Calculated properties

4H-SiC, rhodium at the silicon position, 4H polytype, charge +1, on the Si site with 4 C at 1.89 to 1.90 Å, atom: Rh with 4 C at 1.97 to 2.00 Å, part of the defect; HSE06 ΔSCF on r²SCAN geometries (remark: such values missed their lab check, which had only other elements); Rh 3d core-level shift with respect to the rhodium interstitial in the -1 charge state: 3.17 eV